Computed values

crystal & symmetry & system & method & remark & result \\
\hline
Mg2Si2PSbAs2 & C2 & +1.5% biaxial strain in the (001) plane & MACE-MPA-0 (machine-learned potential) & - & mean atomic volume 25.0 Å³/atom \\
Mn₂Fe₃ & Fmmm & - & LDA & - & magnetic moment 1.69 μB/atom \\
Ca2AgInTe4 & I-42m & - & r2SCAN & without LO-TO splitting & highest-frequency Γ mode without LO–TO splitting 201 cm^-1 \\
HgSiAsH & P3m1 & - & MN15-L & - & calculated Eg 1.55 eV \\
Ti₆Sn₂O & P-3m1 & - & r2SCAN & - & formation enthalpy -0.95 eV/atom \\
CaAuAs & P-6m2 & - & PET-MAD-S 1.6 (machine-learned potential) & without LO-TO splitting & highest-frequency Γ mode without LO–TO splitting 165 cm^-1 \\
CuAs & P-3m1 & - & SCAN & doubtful: it includes the strain energy of another functional's geometry & formation enthalpy 0.10 eV/atom \\
AgZn₂InSe₄ & I-42m & ε_biax = -3% in the (001) plane & r2SCAN & - & strain energy per atom 8.681 meV/atom; avg. in-plane stress (+ = tension) -1.888 GPa \\